We ran HSE06 on S substituting for N (next to 1 B) in GaB3N3P (P3m1) (8.33% S) and found that its theoretical widest gap in the density of states around EF is 1.016 eV and its theoretical electronic gap between occupied and empty levels is 0.000 eV.